{"compound": "RuF5* → RuF4* + F* elementary reaction on Al-terminated RuAl ((100) facet) with an F precoverage of 11.2 per nm²", "system": "1.07 nm² cell", "method": "r2SCAN+rVV10//rev-vdW-DF2", "remark": "this method puts whole depositions too far uphill; the surface itself rearranges; the layer rearranges into a higher form than its reference, and a lower one may exist", "surface reaction energy ΔE, each adsorbate in its own cell [eV]": -1.37}
{"compound": "ring opening of adsorbed cyclo[C(CH)CCCCH(O)] to CHC(C)CH(O)CC* on Ir(100)", "method": "r2SCAN+rVV10//rev-vdW-DF2", "remark": "not checked against measurements", "surface reaction energy ΔE, each adsorbate in its own cell [eV]": -0.30}
{"compound": "β-phase Ga2O3(010) surface after hydroxylation, with areal densities of 5.8 nm⁻² for terminal OH and 5.8 nm⁻² for bridging OH", "system": "reaction O-H* + Zr(NMe2)4 → O-Zr(NMe2)3* + HNMe2 (first ligand exchange), 1.37 nm² cell", "method": "ωB97M-V//r2SCAN+rVV10", "remark": "not checked against measurements; a surface atom is also pulled from its site; other bonds change too", "energy of reaction between isolated reactants and isolated products [eV]": -1.82, "desorption energy of the gaseous product [eV]": 1.00}
{"compound": "bare a-Al2O3", "system": "etch step ClF3(g) → ClF2 (on 1 Al and 1 O) + F (on 1 Al) (ClF3 breaking its Cl-F bond), 1.11 nm² cell", "method": "RPBE//r2SCAN+rVV10", "remark": "not checked against measurements; a lower product lies off this path; one patch of a glass that a learned potential made", "product energy minus the sum of the isolated reactant energies [eV]": -2.72}
{"compound": "reaction Hf(N(CH3)2)4(NH3)* → Hf(N(CH3)2)3(NH3)* + N(CH3)2* on Hf/N-terminated HfN(100)", "method": "rev-vdW-DF2", "remark": "this method puts whole depositions too far uphill", "surface reaction energy ΔE, each adsorbate in its own cell [eV]": -0.42}
{"compound": "the reaction SiClF2* → SiF2* + Cl* on Si-terminated ZrSi2(021) (axes c < a < b)", "method": "RPBE//rev-vdW-DF2", "remark": "not checked against measurements", "surface reaction energy ΔE, each adsorbate in its own cell [eV]": -0.53}
{"compound": "MgSiO3 in non-crystalline form", "system": "reaction Si-O + H2 → Si-H + H-O of one molecule with one Si-O bond, mean over 3 typical bonds", "method": "r2SCAN on r2SCAN+rVV10 geometries", "remark": "the same calculation in r2SCAN+rVV10 missed its lab check on reaction energies; a learned potential made the glass; the search is unsure in glasses with a metal", "E(product) − E(empty glass) − E(free molecule) [eV]": 1.84}
{"compound": "OH-terminated amorphous InGaZnO4 (6.9 OH nm⁻²)", "system": "reaction OH* + H2S → SH* + H2O (surface group's replacement), 1.16 nm² cell", "method": "RPBE//r2SCAN+rVV10", "remark": "not checked against measurements; one patch of a glass that a learned potential made; other bonds change too", "E(separated products) − E(separated reactants) [eV]": 0.03, "energy of the adsorbed products relative to the separated reactants, prior to desorption [eV]": -0.30, "desorption energy of the gas-phase product [eV]": 0.33}